Computed values

triclinic SeS (P1) (+3% biaxial strain in (001), no Poisson relaxation) was studied in PBEsol+D3(BJ), where its electron effective mass equals 0.89 m_e.
hexagonal ZnTe (P6422) (-3.6% biaxial strain in (11-20), no Poisson relaxation) was studied in HLE17, where its electron effective mass equals 0.10 m_e. Measurements on unstrained ZnTe (cubic (Td), F-43m) find an electron mass of 0.12 m_e (single crystal).